HSE12s gives a (001)-oriented Ca1 Cu1 O2 surface (Cmcm) (3.8 Å film) (remark: doubtful: this k-mesh is coarse for a metal) an ionisation energy of 5.09 eV.
DFT (r2SCAN) predicts that a neutral N vacancy in LaNi2GeN (C2/c) (30-atom cell) has an avg. 1NN radial relaxation around the defect (+ outward, − inward) of 0.330 Å and a maximum host-atom displacement of 0.331 Å.
TM predicts that the (100) surface of Mg2Ir2Si (P4/mbm) (6.1 Å film) (remark: doubtful: it includes the strain energy of another functional's geometry) has a specific surface energy of 2.20 J/m2.
DFT (r2SCAN) gives a (010)-oriented Cu1 Ge1 P3 Si1 surface (Cm) (3.7 Å film) an ionisation energy of 5.36 eV.
DFT (r2SCAN) gives the neutral Y_Zn defect in Ga1 Y3 Zn2 (P4/mmm) (24-atom cell) an avg. 1NN radial relaxation around the defect (+ outward, − inward) of 0.145 Å and a maximum host-atom displacement of 0.198 Å.
DFT-PBEsol predicts that a (100)-oriented As4 Cd2 Si1 Sn1 surface (I-4) (12.0 Å film) has an ionisation energy of 4.79 eV.
DFT (LDA) predicts that a sheet of Sn3S4Se2 (R3) (3 layers) has a hole effective mass (harmonic mean over directions) of 1.037 m0.
r²SCAN+rVV10 gives a vanadium dopant on a silicon site in orthorhombic beryllium silicon nitride (Pna2_1) (1 in 8) (remark: doubtful) a computed largest energy gap near the Fermi level of 2.294 eV.
DFT (r2SCAN) gives the (010) surface of Ge2SeTe (Cm) (10.1 Å film) a specific surface energy of 0.33 J/m2.
BLYP predicts that a (010)-oriented Au2 Cs1 P1 surface (Cmcm) (14.4 Å film) has an electron affinity χ of 1.62 eV.
r²SCAN+SOC predicts that the Li_Ag defect in Ag1 Ba2 Zn3 (Fmmm) (1 in 4) has a density of states N(E) averaged over approximately EF ± 0.4 eV of 0.734 states/eV per atom.
hybrid DFT (HSE06) predicts that Lu1 N12 W4 Y3 (C2) has a mass density of 7.391 g/cm^3, a nearest-neighbor distance averaged over all atoms of 1.914 Å, a lattice parameter a of 11.01 Å, a b-axis lattice constant of 9.505 Å, a unit-cell edge length c of 6.216 Å and a ∠(a, c) of the conventional cell of 111.7 deg.
DFT (r2SCAN) gives the Co_Pd defect (site 4 of 4) in Pd7 Sc3 (P-1) (1 in 21) a density of states N(E) averaged over approximately EF ± 0.4 eV of 0.330 states/eV per atom, a DOS spin polarization near EF of -7.01 %, a total magnetic moment per cell of 1.87 μ_B and a max. atomic spin moment ms of 1.965 μ_B.
DFT (r2SCAN) gives the neutral Ni_Ge defect in Heusler LiNi2Ge (Fm-3m) (32-atom cell) an avg. 1NN radial relaxation around the defect (+ outward, − inward) of -0.007 Å and a maximum host-atom displacement of 0.035 Å.
DFT-PBEsol gives a neutral Sr interstitial in LiSrCrF6 (P312) (27-atom cell) a total magnetic moment per cell of 11 μ_B.
PBEsol+DMFT predicts that V2Co5Ni (I4/mmm) has a largest paramagnetic-state d-shell local moment at long times of 0.269 μ_B, a maximum instantaneous local moment of a d shell of 1.861 μ_B and a quasiparticle mass enhancement of 1.563.